BaZrTe3 (Pnma), temperature: 300 by scattering in proportion to the density of states in r2SCAN with spin-orbit coupling → Seebeck coefficient without doping at 300 K, with scattering in proportion to the density of states -32 μV/K